compound & space group & case & method & electron affinity [eV] \\
\hline
orthorhombic InYO$_{3}$ & #62 & (001) surface, t$_{film}$ = 5.5 Å & HSE & 3.4 \\
BiAuSr$_{2}$ & - & (110)-cut slab, thickness ~8 Å, Sb replacing the outermost Bi atoms & HSE12s+SOC & 2.9 \\
trigonal NaKGe$_{2}$As$_{2}$ & #156 & (11$\bar{2}$0) surface, t$_{film}$ = 5.7 Å & TASK & 2.0 \\
Al2PAs & Pca21 & (100) surface, 3.4 Å film & HSE & 3.5 \\